DFT (r2SCAN) predicts that Ge solute at a Σ17 [001](410) symmetric tilt GB in fcc Cu (substituting for Cu 2.2 Å from the boundary plane, one solute atom per 0.79 nm²) (remark: this method missed its lab check) has an energy of the segregated solute minus that of the solute on a substitutional site in bulk Cu of -0.16 eV.